At the r2SCAN+rVV10's gap, shifted by Allen-Heine-Cardona theory (r2SCAN) and a learned potential's expansion (of a structure that only it relaxed) level, Zn<sub>3</sub>BeTe<sub>4</sub> (zinc beryllium telluride) (No. 215) shows a band gap energy E<sub>g</sub> at room temperature (phonons calculated with r2SCAN) of 2.14 eV.
According to HSE06's gap, shifted by Allen-Heine-Cardona theory (r2SCAN) and a learned potential's expansion (of a structure that only it relaxed), Ag<sub>2</sub>BeSnSe<sub>4</sub> (silver beryllium tin selenide) (No. 82) has a band gap energy E<sub>g</sub> at room temperature (phonons calculated with r2SCAN) of 1.33 eV.